| compound | space group | case | theory | remark | surface formation energy [J/m^2] |
|---|---|---|---|---|---|
| RhPdB | Fdd2 | (113) face | DFT (r2SCAN) | - | 2.04 |
| GaAlSb2 | R3m | (01-15) face | DFT (r2SCAN) | may be polar | 0.78 |